According to r²SCAN+rVV10, K$_{3}$AmAs$_{2}$S$_{8}$ (space group C2/c) has a V/N of 27 Å3/atom.
According to r2SCAN meta-GGA, LiEuAsS3 (space group P21/c) has a bulk elastic modulus of 37 GPa.
According to r²SCAN+SOC, Rb$_{2}$Se$_{2}$S (space group Cmc2$_{1}$) has a magnitude of the valence-band spin splitting of 1 meV, a coefficient α of the SOC-induced valence-band spin splitting of 0.05 eV Å, a conduction-band spin splitting of 0.00 meV and a conduction-band spin-splitting constant α of 0.20 eV Å.
According to r2SCAN meta-GGA, CaCuGaGe$_{2}$ (space group I-4m2) has an enthalpy of formation of -0.3 eV atom⁻¹.
According to r2SCAN meta-GGA, TaNi$_{2}$Ru (space group I4/mmm) has an absorptive part ε$_{2}$ of the interband dielectric function averaged from 800 to 2500 nm of 41.
According to r²SCAN+SOC, ZrO2 (space group Pnma) has a magnitude of the valence-band spin splitting of 0.00 meV, a coefficient α of the SOC-induced valence-band spin splitting of 0.00 eV Å, a conduction-band spin splitting of 0.00 meV and a conduction-band spin-splitting constant α of 0.00 eV Å.
According to r2SCAN meta-GGA, CuNi$_{2}$S$_{4}$ (space group Cmmm) has an enthalpy of formation of -0.4 eV atom⁻¹.
At the r2SCAN meta-GGA level, Y$_{2}$IrPtGa$_{4}$ (space group Amm2) shows a per-atom electron population of the occupied Y(4d) states of 2.0, an occupied Y 4d band center relative to the Fermi level of -2.69 eV, a per-atom electron population of the occupied Ir(5d) states of 8.0, an occupied Ir 5d band center relative to the Fermi level of -2.60 eV, a per-atom electron population of the occupied Pt(5d) states of 8.9 and an occupied Pt 5d band center relative to the Fermi level of -3.73 eV.
According to r2SCAN meta-GGA, RaGaH$_{5}$ (space group P2$_{1}$) has a valence-band separation E$_{v1}$ − E$_{v2}$ of 0.40 eV.
At the r²SCAN+rVV10 level, Y$_{3}$ZrBi$_{5}$ (space group P6$_{3}$/mcm) shows a wavelength at the reflectance minimum of 390 nm and a reflectivity at the dip wavelength of 48 %.
At the r²SCAN+U level, Cs$_{2}$Cu$_{3}$ZrF$_{12}$ (space group R-3m) shows an enthalpy of formation of -2.8 eV atom⁻¹.
At the r2SCAN meta-GGA level, ReP$_{3}$ (space group Pnma) shows a valence-band separation E$_{v1}$ − E$_{v2}$ of 0.00 eV.